Task: estimate the DD-r2SCANH with spin-orbit coupling result for tetragonal Cu2SrO2 (I41/amd, No. 141).
Answer: difference between the lowest direct and fundamental band gaps (E_dir − Eg) in DD-r2SCANH 0.00 eV

Task: estimate the DD-r2SCANH with spin-orbit coupling result for orthorhombic ordered Li2CuAs0.5P0.5 (Pmn21, No. 31).
Answer: difference between the lowest direct and fundamental band gaps (E_dir − Eg) in DD-r2SCANH 0.40 eV

Task: estimate the DD-r2SCANH with spin-orbit coupling result for NaLuP2S6 (C2).
Answer: difference between the lowest direct and fundamental band gaps (E_dir − Eg) in DD-r2SCANH 0.03 eV

Q: What does DD-r2SCANH give for monoclinic AlMgCaPN4 (Pc, No. 7)?
A: The difference between the lowest direct and fundamental band gaps (E_dir − Eg) in DD-r2SCANH is 0.00 eV.

Q: What does DD-r2SCANH with spin-orbit coupling give for tetragonal ordered Mg0.25Hg0.5Zn0.25Se (I-4, No. 82)?
A: The difference between the lowest direct and fundamental band gaps (E_dir − Eg) in DD-r2SCANH is 0.00 eV.

Q: What does DD-r2SCANH with spin-orbit coupling give for tetragonal ordered Mg0.5Hg0.25Zn0.25Se (I-42m, No. 121)?
A: The difference between the lowest direct and fundamental band gaps (E_dir − Eg) in DD-r2SCANH is 0.00 eV.

Q: What does DD-r2SCANH with spin-orbit coupling give for rhombohedral LaLi6Sb3 (R-3m, No. 166)?
A: The difference between the lowest direct and fundamental band gaps (E_dir − Eg) in DD-r2SCANH is 0.66 eV.

Task: estimate the DD-r2SCANH with spin-orbit coupling result for monoclinic ZrZnK2Se4 (Cm, No. 8).
Answer: difference between the lowest direct and fundamental band gaps (E_dir − Eg) in DD-r2SCANH 0.00 eV

Task: estimate the DD-r2SCANH with spin-orbit coupling result for hexagonal gallium(III) sulfide (Ga2S3) (P63cm, No. 185).
Answer: difference between the lowest direct and fundamental band gaps (E_dir − Eg) in DD-r2SCANH 0.00 eV

Q: What does DD-r2SCANH with spin-orbit coupling give for CsLiMoO4 (F-43m)?
A: The difference between the lowest direct and fundamental band gaps (E_dir − Eg) in DD-r2SCANH is 0.00 eV.

Task: estimate the DD-r2SCANH with spin-orbit coupling result for orthorhombic ordered In0.5Ga0.5S (Pmn21, No. 31).
Answer: difference between the lowest direct and fundamental band gaps (E_dir − Eg) in DD-r2SCANH 0.03 eV

Q: What does DD-r2SCANH give for triclinic Si4B4O7N4H2 (P-1, No. 2)?
A: The difference between the lowest direct and fundamental band gaps (E_dir − Eg) in DD-r2SCANH is 0.49 eV.

Q: What does DD-r2SCANH with spin-orbit coupling give for monoclinic lanthanum magnesium titanate (La2MgTiO6) (P21/c, No. 14)?
A: The difference between the lowest direct and fundamental band gaps (E_dir − Eg) in DD-r2SCANH is 0.00 eV.

Task: estimate the DD-r2SCANH with spin-orbit coupling result for orthorhombic BeZnCdSe3 (C2221, No. 20).
Answer: difference between the lowest direct and fundamental band gaps (E_dir − Eg) in DD-r2SCANH 0.00 eV

Q: What does DD-r2SCANH with spin-orbit coupling give for BeAl2GeAs4 (I-42m)?
A: The difference between the lowest direct and fundamental band gaps (E_dir − Eg) in DD-r2SCANH is 0.41 eV.

Task: estimate the DD-r2SCANH with spin-orbit coupling result for rhombohedral TiPbKCsO4 (R3, No. 146).
Answer: difference between the lowest direct and fundamental band gaps (E_dir − Eg) in DD-r2SCANH 0.04 eV